Calculated properties

formula & space group & functional & remark & B0 [GPa] \\
\hline
GaPS2TeSe & P1 & PET-OMAD-S (machine-learned potential) & - & 22 \\
TiTaSi2 & P2/m & DFT (PBEsol) & - & 166 \\
FePt2In & P4/mmm & DFT (PBEsol) & not the ground state & 193 \\
ScSeF & P63/mmc & PET-MAD-S 1.6 (machine-learned potential) & - & 105 \\
FrCs3Pt2H4 & Amm2 & PET-MAD-S 1.6 (machine-learned potential) & - & 13 \\
LaCu2P2 & I4/mmm & HSE06 hybrid DFT & - & 102 \\
BaCdPt2Ga & I-4m2 & DFT (PBEsol) & doubtful: it relaxed to a cell whose proportions differ from the given one's by over 8% & 89 \\
BeSiP2 & Pna21 & SevenNet-0 (machine-learned potential) & - & 88 \\